Simulation summary

r²SCAN predicts that copper mercury gallium sulfide (CuHg2GaS4) (space group I-4) has a shear modulus of 24 GPa and a Young's modulus of 65 GPa.
r2SCAN+rVV10 gives Si2Te3 (space group P-31m) a shear modulus of 15 GPa and a Young's modulus of 39 GPa.
GGA-PBEsol predicts that PtCuGa4 (space group P4/mmm) has a shear modulus of 31 GPa and a Young's modulus of 85 GPa.
r²SCAN gives Ga2GeO5 (space group P-1) a shear modulus of 85 GPa and a Young's modulus of 217 GPa.
GGA-PBEsol predicts that intermetallic LuHgIn (space group P6_3mc) has a shear modulus of 41 GPa and a Young's modulus of 104 GPa.
r²SCAN predicts that terbium selenide (Tb2Se3) (space group Pnma) has a shear modulus of 38 GPa and a Young's modulus of 98 GPa.
r²SCAN gives intermetallic CuAg8 (space group I4/mmm) a shear modulus of 31 GPa and a Young's modulus of 85 GPa.
r²SCAN predicts that Ba5Cr5O14 (space group P-3m1) has a shear modulus of 52 GPa and a Young's modulus of 133 GPa.
r²SCAN predicts that magnesium titanium nitride (MgTi3N4) (space group R-3m) has a shear modulus of 184 GPa and a Young's modulus of 443 GPa.
r2SCAN+rVV10 gives CuPt-ordered InSb0.5As0.5 (space group R3m) a shear modulus of 24 GPa and a Young's modulus of 63 GPa.
r2SCAN+rVV10 gives CuAlGeS4 (space group I-4) a shear modulus of 35 GPa and a Young's modulus of 86 GPa.
r2SCAN+U predicts that gamma-CuMoO4 has a shear modulus of 40 GPa and a Young's modulus of 104 GPa.